First-principles data

C14 Fe2Sc, -3% biaxial strain in (10-10), no Poisson relaxation / PBE / density of states N(E) averaged over approximately EF ± 0.4 eV: 0.952 states/eV per atom / spin polarization near the Fermi level: 0.51 % / maximum atom-resolved spin moment: 1.295 μB
B2 AuMn, ε_biax = -1.5% in the (111) plane / WC / density of states N(E) averaged over approximately EF ± 0.4 eV: 0.591 states/eV per atom / maximum atom-resolved spin moment: 3.878 μB [experimental value: unstrained AuMn (phase not stated): ordered moment = 4.6 μB (for Mn, neutron diffraction)]
TiWSi2 in Pm, ε_[100] = +0.8%, uniaxial / PBEsol / density of states N(E) averaged over approximately EF ± 0.4 eV: 0.562 states/eV per atom / elastic strain energy: 0.973 meV atom⁻¹ / σ_uniaxial (tensile > 0): 2.836 GPa
Mo3NbS7Se in Pm, ε_biax = -3% in the (001) plane / rev-vdW-DF2 / density of states N(E) averaged over approximately EF ± 0.4 eV: 0.352 states/eV per atom / elastic strain energy: 28.42 meV atom⁻¹ / average of the two in-plane principal stresses (tension taken as positive): -8.294 GPa